[transition-state theory on HSE06-D3(BJ)//r2SCAN+rVV10] methylated amorphous SiO2 (a model of SiOCH), with 2.8 Si-CH3 and 1.4 OH per nm², (benzene)(1,3-cyclohexadiene)ruthenium adsorbed on a full inhibitor layer of acetic acid (bound by AcOH + OH* → C2H3O2* + H2O; 0.7 per nm²), 1.45 nm² cell (remark: not checked against measurements; one patch of a glass that a learned potential made; the slab may have a lower form; with estimated vibrations): 150 °C rate constant for desorption as the intact molecule, as log10(k/s⁻¹) = 10.9, 250 °C rate constant for desorption as the intact molecule, as log10(k/s⁻¹) = 12.2
[ωB97M(2)//PBE0-D3(BJ)] the gas-phase reaction CH3NH2 → CH2NH + H2 (remark: the same calculation in ωB97M-V missed its lab check on main-group barriers): enthalpy barrier at 298 K for one step = 438.5 kJ/mol
[LAK on r2SCAN geometries] Al-substituted 4H-SiC (P63mc, 6.25% of Si atoms replaced, dopant density 3.0×10²¹ cm⁻³), periodic array of neutral dopants, site beside 4 C (hexagonal), at the undoped r2SCAN lattice, site symmetry 3m, no spin-orbit coupling (remark: the same calculation in HSE06 missed its lab check; another form is close in energy, and other methods may prefer it): m*_opt along c (rigid-band model of the undoped host at the same hole density) = 1.07 m_0, conductivity effective mass perpendicular to c for the undoped host with rigid bands at the same hole concentration = 1.15 m_0
[DFT-r2SCAN] excess oxygen atom in a-Mo₂C, in one cell, at the highest saddle of the easiest endless path, with nearby atoms Mo 2.01, Mo 2.09, Mo 2.11, Mo 2.25, C 2.29, Mo 2.48 Å away, without zero-point energy (remark: not checked against measurements; for H in metallic glasses such barriers are mostly above the measured ones; a learned potential made the glass): energy barrier to permeation per permeating atom measured from gas-phase O₂ (S = 1) = -0.44 eV, energy barrier to diffusion E_diff = 2.11 eV
[ωB97M-V//PBE0-D3(BJ)] gas-phase reaction Hf(CH3O)(MeCp)2(CH3) → Hf(HCHO)(MeCp)2 + CH4 (remark: this method missed its lab check on main-group barriers): enthalpy barrier at 298 K for one step = 163.2 kJ/mol
[r2SCAN+rVV10//rev-vdW-DF2] reaction 16/3 CuAl2(s) + [CuCl]4(g) → 28/3 CuAl(s) + 2/3 [AlCl3]2(g) (remark: this method missed its lab check, putting depositions too far uphill): ΔEel for the reaction = -7.93 eV, Gibbs reaction energy at 200 °C, all gases at 1 bar each = -7.28 eV, Gibbs reaction energy at 300 °C, all gases at 1 bar each = -7.15 eV, Gibbs reaction energy at 400 °C, all gases at 1 bar each = -7.01 eV
[optB88-vdW//rev-vdW-DF2] reaction Ti(CH3CH(CH3)O)4* → Ti(CH3CH(CH3)O)3(CH3C(CH3)O)* + H* on Al-terminated Al3Ti(110) precovered with 5.9 CH3 per nm², 1.87 nm² cell (remark: the same calculation in rev-vdW-DF2 missed its lab check on clean surfaces' barriers; an adsorbed state may be short-lived; the barrier may be too low, as DFT didn't follow the whole path): ETS − EIS, with the adsorbed reactant as initial state = 1.85 eV
[DD-r2SCAN + one-dimensional multiphonon theory with HSE06 coupling] m-O₂Zr, O vacancy defect (v_O), on the O site with 3 Zr neighbours at a mean 2.09 Å, net spin 1 μB at charge +1 and 0 μB at charge 0, in a metastable form at charge 0 (remark: other routes probably dominate; such values missed their lab check badly, and real capture can be far faster): direct multiphonon electron capture cross-section at 300 K, charge state +1 = 1e-15 cm²
[r2SCAN ΔSCF] non-crystalline In–Ga–Zn oxide with [In]:[Ga]:[Zn] = 2:2:1, O atom (of a hydroxyl; neighbours Zn at 2.05 Å (which has 4 O), In at 2.21 Å (5 O), Zn at 2.21 Å (5 O); H at 0.986 Å; 0.99 Å from the defect) at interstitial H (charge -1; as a hydroxyl; nearest metals Zn at 2.5 Å, In at 2.7 Å, In at 2.8 Å, Ga at 2.9 Å and Zn at 2.9 Å) (remark: a learned potential made the glass; it may ionize in a larger cell; metals trap two of the electrons, and in HSE06 such forms are almost never as stable as charge +1; includes a lasting rearrangement of the glass; without the cell's charged background, about 0.2 eV higher per unit of positive charge): O 1s core-level binding energy shift relative to the O average in the defect-free film = 1.33 eV
[LAK on r2SCAN geometries] underdense amorphous InGaZnO₄ of density 5.24 g/cm³, O atom (bonded to 1 In and 2 Zn; to 1 In, 1 Ga and 1 Zn without the defect; 2.51 Å from the defect) at an O vacancy (charge +2; the missing O was bonded to 1 In and 3 Zn; nearest metals In at 2.2 Å, Zn at 2.3 Å, Zn at 2.4 Å, Zn at 2.5 Å and Ga at 3.6 Å) (remark: such values missed their lab check; a learned potential made the glass; includes a lasting rearrangement of the glass): nuclear quadrupole coupling constant C_Q of ¹⁷O = 6.05 MHz
[DFT-r2SCAN] non-crystalline In–Ga–Zn oxide with [In]:[Ga]:[Zn] = 10:1:1, Zn atom (bonded to 5 O; 3.06 Å from the defect) at interstitial H (charge -1; as H on metal; nearest metals In at 2.0 Å, In at 2.0 Å, In at 2.5 Å, In at 3.0 Å and Zn at 3.1 Å) (remark: such values missed their lab check; a learned potential made the glass; usually not the lowest form at this charge): ⁶⁷Zn quadrupole coupling C_Q (eQV_zz/h) = 22.5 MHz, η (EFG) = 0.68
[harmonic transition-state theory on r2SCAN+rVV10//rev-vdW-DF2] C₂H₅(a) → CH₃CH(a) + H(a) on CoSi(100)-Co/Si (remark: the same calculation in rev-vdW-DF2 missed its lab check on barriers; the slab's lower magnetic state isn't used): lg(k_fwd/s⁻¹) at 200 °C = 8.6, lg(k_fwd/s⁻¹) at 300 °C = 9.3, lg(k_fwd/s⁻¹) at 400 °C = 9.9, base-10 logarithm of the per-site reverse rate constant in s⁻¹ at 300 °C and unit coverages = 11.1
[r2SCAN + a Boltzmann size-effect model] Cu₂Sc in I4/mmm, tetragonal, (001) top surface, current in that plane and perpendicular to [100], single crystal with fully diffuse surfaces (remark: not checked against measurements; its bulk resistivity comes from a calculation that missed its lab check): resistivity at 295 K for a film thickness of 5 nm = 20.0 uOhm cm, resistivity at 295 K for a film thickness of 10 nm = 16.3 uOhm cm, resistivity at 295 K for a film thickness of 20 nm = 14.1 uOhm cm
[HSE06 on r2SCAN geometries] non-crystalline In–Ga–Zn oxide with [In]:[Ga]:[Zn] = 2:3:1, O atom (bonded to 1 In and 2 Ga; to 1 In and 3 Ga without the defect; 3.30 Å from the defect) at interstitial H (charge -1; as a hydroxyl; nearest metals Zn at 2.5 Å, Ga at 2.5 Å, Ga at 2.6 Å, Ga at 2.8 Å and Ga at 3.2 Å) (remark: such values missed their lab check; a learned potential made the glass; metals trap two of the electrons, and in HSE06 such forms are almost never as stable as charge +1): nuclear quadrupole coupling constant C_Q of ¹⁷O = 5.34 MHz
[DFT-r2SCAN] amorphous oxide of In and Zn in the atomic ratio 1:1, In atom (neighbours O at 2.15, 2.15, 2.20, 2.21, 2.28 and 2.32 Å; nearest metal Zn at 3.11 Å; 3.64 Å from the defect) at interstitial H (charge 0; as H on metal; nearest metals Zn at 1.7 Å, In at 2.1 Å, Zn at 2.4 Å, Zn at 2.9 Å and In at 3.0 Å) (remark: a learned potential made the glass; the structure isn't a minimum in HSE06; this method's Ga and In couplings were 30 to 70% too small in two measured radicals; the isotropic part lacks core polarization; this form is never the stable one in HSE06): isotropic part of the ¹¹⁵In hyperfine tensor = -31.0 MHz, A_min(¹¹⁵In) (hyperfine principal value of smallest magnitude) = -30.5 MHz, ¹¹⁵In HFCC (intermediate-magnitude principal component) = -31.0 MHz, strongest principal hyperfine coupling to the indium-115 nucleus = -31.5 MHz
[harmonic transition-state theory on rev-vdW-DF2] CH₃C* dissociation to CH₂C* + H* at the (211) surface of rhodium (remark: this method missed its lab check on barriers): lg(k_fwd/s⁻¹) at 200 °C = 6.4, lg(k_fwd/s⁻¹) at 300 °C = 7.5, lg(k_fwd/s⁻¹) at 400 °C = 8.2, base-10 logarithm of the per-site reverse rate constant in s⁻¹ at 300 °C and unit coverages = 5.9